Computed values

PBEsol run on BaZn2Si (Pmmn) finished: speed of sound (shear waves, polycrystal) = 2.317 km s⁻¹, elastic-constant Debye temperature TD = 275.8 K
HSE06 run on RbKLi2Cd2Te4 (C222) finished: speed of sound (shear waves, polycrystal) = 1.334 km s⁻¹, elastic-constant Debye temperature TD = 139.6 K